First-principles data

Q: What does ωB97M-V/C-PCM//B3LYP-D4 give for the cleavage of the Si–Sn bond by HF in water for the SiF3-SnH3 cluster model of SiGeSn (microsolvated by 3 extra waters, 1 mol/L etchant, associative route) (remark: this method missed its lab check; in ωB97M-V/SMD it lies below a neighboring minimum, so is no barrier from that side)?
A: The Gibbs energy of the fourth transition state relative to the separated reactants (H transfer, 25 °C) is 41.3 kJ/mol.

Q: What does r2SCAN + T-matrix and Boltzmann transport give for a vanadium atom occupying an In lattice site in bixbyite In2O3 (No. 206) (In site with C2 symmetry, charge state +2, free-carrier scattering neglected) (remark: this method missed its lab check on dopants that give free carriers; the defect's scattering is probably a little low)?
A: The lattice thermal conductivity at 300 K (1e17 defects/cm³) is 13.4 W/(m K), the lattice thermal conductivity at 300 K (1e18 defects/cm³) is 13.4 W/(m K), the lattice thermal conductivity at 300 K (1e19 defects/cm³) is 13.1 W/(m K), the lattice thermal conductivity at 300 K (1e20 defects/cm³) is 11.3 W/(m K) and the lattice thermal conductivity at 300 K (1e21 defects/cm³) is 6.84 W/(m K).

Task: estimate the rev-vdW-DF2 result for the reaction Rh(EtCp)(cod)* + O* → Rh(cyclo[CCH2CH2CHCHCH2CH2CH])(EtCp)* + OH* on Rh(211) (cod: 1,5-cyclooctadiene) (remark: the barrier may be far too high, as the path may not begin at the reactant's lowest pose).
Answer: C-H distance in the transition state (breaking bond) 1.30 Å, H-O distance in the transition state (forming bond) 1.34 Å, magnitude of the transition state's imaginary frequency (rigid slab) 1246 cm-1, net Bader charge on the adsorbate in the transition state -0.82 e and zero-point correction to the forward barrier -0.18 eV

Task: estimate the r2SCAN-D4//PBE0-D3(BJ) result for the gas-phase reaction SiFCl3 → SiFCl2 + Cl.
Answer: bond dissociation enthalpy at 298 K 455.9 kJ/mol

Q: What does binary-encounter-Bethe (BEB) theory on Hartree-Fock orbitals with an ωB97M-V threshold give for gaseous mmp (name: 1-methoxy-2-methyl-2-propoxyl radical) (remark: not checked against measurements)?
A: The electron energy at the peak of the ionization cross section is 84 eV.

Task: estimate the LDA on r2SCAN+rVV10 geometries result for Zr on the Hf sublattice at the 180° domain boundary on (010) in polar orthorhombic HfO2 (Pca2_1, No. 29) (with the tetragonal pattern reversed and the polar layers in register, which is locally Pbca, at +1% biaxial strain across the polar axis, charge 0, defect at (0, 0, 0) of the non-polar parent's cell, one defect per 53 Å² of wall, wall moving with oxygen crossing the cation plane) (remark: not checked against measurements).
Answer: barrier for the wall to step through the defect (easier direction) 0.856 eV, barrier for the wall to step through the defect (harder direction) 0.861 eV, highest overall climb for the wall to pass the defect (easier direction) 0.862 eV, highest overall climb for the wall to pass the defect (harder direction) 0.864 eV and barrier for the same area of wall without the defect 0.855 eV

Task: estimate the PBEsol ΔSCF on r2SCAN geometries result for a V_P center in ZB InP (charge +1, atom: In with 3 P at 2.60 to 2.65 Å and 1 In at 3.27 Å, 2.1 Å from the defect) (remark: such values missed their lab check, which had only other elements; one k-point can split like atoms by about 0.3 eV).
Answer: core-level In 3d binding-energy shift (relative to the perfect crystal) 0.13 eV

Task: estimate the B2GP-PLYP-D3(BJ)//ωB97X-D3(BJ) result for the gas-phase dissociative ionization e⁻ + CBr2I → CBr2 + I⁺ + 2 e⁻ (remark: not checked against measurements).
Answer: thermochemical threshold energy at 0 K 12.08 eV